1. Y₃MgN [Pm-3m], -1.5% biaxial strain parallel to (001): PBEsol calculated E_g 0.0 eV